CoPd₂HfSi₄ in #6 was studied in DFT (PBEsol), where its E_form equals -0.57 eV/atom.

AgV₃ in #221 was studied in PET-OMAD-S (machine-learned potential), where its E_form equals 0.36 eV/atom.

Within PET-OMat-S (machine-learned potential), Cu₃LaP₂ in #164 is found to have an E_form of -0.59 eV/atom.

Mo₄S₃SeTe₄ in #156 was studied in r²SCAN+rVV10, where its E_form equals -0.57 eV/atom.

Zn₃Hg₂S₅ in #160 was studied in DFT-LDA (remark: doubtful: it includes the strain energy of another functional's geometry), where its E_form equals -0.70 eV/atom.

Within SG4, Mg3Cu4Al in I4/mmm is found to have an E_form of -0.12 eV/atom.

Within DFT-LDA, Pd₃PtY₂ in #166 (remark: doubtful: it includes the strain energy of another functional's geometry) is found to have an E_form of -0.90 eV/atom.

CoCuBr₂I₂ in #1 was studied in DFT (r2SCAN), where its E_form equals -0.50 eV/atom.

Within DFT-LDA, ZnAgSeH in #166 is found to have an E_form of -0.02 eV/atom.

MoZrHfS₆ in #162 was studied in PET-OMat-S (machine-learned potential) (remark: doubtful: it includes the strain energy of another functional's geometry), where its E_form equals -1.17 eV/atom.

Within MACE-MPA-0 (machine-learned potential), Pt₂P in #123 is found to have an E_form of -0.15 eV/atom.

AuBiS2 in R-3m was studied in DFT (PBEsol), where its E_form equals -0.10 eV/atom.

Within MACE-MPA-0 (machine-learned potential), AgRb₅O₂Se in #123 is found to have an E_form of -1.03 eV/atom.

Within PET-OMat-S (machine-learned potential), MnLaSiN in #129 is found to have an E_form of -0.98 eV/atom.

Co₅Nb₃Ti₂ in #123 was studied in rVV10 (remark: doubtful: it includes the strain energy of another functional's geometry), where its E_form equals -0.23 eV/atom.

C₃H₅NO₂ in #2 was studied in OFR2 (remark: doubtful: it includes the strain energy of another functional's geometry), where its E_form equals -0.46 eV/atom.

Pt₂NbLi in #123 was studied in DFT (r2SCAN), where its E_form equals -0.69 eV/atom.

Within TM, Co2Ag3Cu2 in C2/m (remark: doubtful: it includes the strain energy of another functional's geometry) is found to have an E_form of 0.29 eV/atom.

Within DFT (r2SCAN), Co₂TiSc in #123 is found to have an E_form of -0.41 eV/atom.

Within DFT-LDA, YCdAl4 in F-43m (remark: doubtful: it includes the strain energy of another functional's geometry) is found to have an E_form of -0.16 eV/atom.

SnPb₂S₃ in #59 was studied in hybrid DFT (HSE06), where its E_form equals -0.50 eV/atom.

Within DFT (PBEsol), Cd4Pd2GaAl in P-6m2 is found to have an E_form of -0.34 eV/atom.

hexagonal LiO in #194 (starting from the P63/mmc structure) was studied in hybrid DFT (HSE06) (remark: doubtful: it includes the strain energy of another functional's geometry), where its E_form equals -1.47 eV/atom. Experimentally, LiO (P63/mmc) has a formation enthalpy of -151.7 kcal/mol for Li2O2, or -1.645 eV/atom (298 K).

Within PET-OMAD-S (machine-learned potential), Zn₅Ag in #123 is found to have an E_form of -0.02 eV/atom.